Computed values

Compound & Case & Method & Remark & Result \\
\hline
MoO₂I₂ on the (321) surface of molybdenum & - & detailed balance with unit sticking on rev-vdW-DF2 & this method missed its lab check on binding energies & desorption rate constant at 200 °C, log10(k/s⁻¹) -56.4; desorption rate constant at 300 °C, log10(k/s⁻¹) -43.4; desorption rate constant at 400 °C, log10(k/s⁻¹) -34.3 \\
AlH₂(CH₃)···CH₃SiH₂SiH₃ product complex formed by gas-phase ligand exchange between AlH(CH₃)₂ and Si₂H₆ & singlet & ωB97X-D3(BJ) & - & S − S(separated reactants) at 298 K and 1 bar -154.9 J/(mol K); Al···Si separation in the additional bonding contact between the reactants 2.96 Å; MBO(Al–Si) for the additional bond between reactants 1 and 2 0.16; Al···H separation in the additional bonding contact between the reactants 1.91 Å; MBO(Al–H) for the additional bond between reactants 1 and 2 0.22; net Hirshfeld charge on the first reactant moiety -0.01 e \\